MgZn7S2O6 in P3m1 | r2SCAN+D4 | mean electronic dielectric constant ε∞ 4.455 | orientationally averaged refractive index in the long-wavelength limit 2.111
Mg2Hg2STe3 in Pmm2, no. 25 | MACE-MPA-0 (machine-learned potential) (remark: without LO-TO splitting) | top zone-centre optical mode 305 cm^-1